Simulation summary

CaSc2Pt3 (P4/mmm), point defect Sr(Ca), 1 in 4 by r2SCAN+SOC -> density of states within about 0.4 eV of the Fermi level 0.494 states/eV per atom
HfSnPtSe6 (R3), 2D sheet, 2 layers by r2SCAN+D3(BJ) -> calculated band gap 1.2 eV
Ba3Pd2Ga2 (100) (Immm), 10.9 Å film by HSE06 -> calculated band gap 0.0 eV
TiVO4 (110) (C2221), 4.6 Å film by HSE06 -> largest spin moment on one atom 0.803 μB
fluorite cerium(IV) oxide, point defect K(Ce), 1 in 8 by RS-DDH -> calculated gap between filled and empty levels 0.000 eV
HgZnO2 (11-20) (R-3m), 6.4 Å film by LDA (remark: doubtful: it includes the strain energy of another functional's geometry) -> surface energy 0.6 J/m²
Y8PTe4Se3 (R-3m) by r2SCAN+SOC -> density of states within about 0.4 eV of the Fermi level 0.394 states/eV per atom
MgBi4O8 (P1), As substituting for Bi (site 3 of 4), 1 in 8 by LDA (remark: doubtful: it includes the strain energy of another functional's geometry) -> substitution energy -1.8 eV